Q: What does r2SCAN+U give for NbMnBa3O7 in I4mm, tetragonal?
A: The volume is 14.8 Å³/atom.

Task: estimate the DFT (PBE) result for γ-MnO2H in P2_1/c, monoclinic.
Answer: net moment 0.00 μB/atom

Q: What does r2SCAN+U give for perovskite FeSrO3?
A: The energy of formation is -2.24 eV/atom.

Q: What does hybrid DFT (HSE06) give for Li2(BF4)F in I41/amd?
A: The computed band gap is 10.09 eV.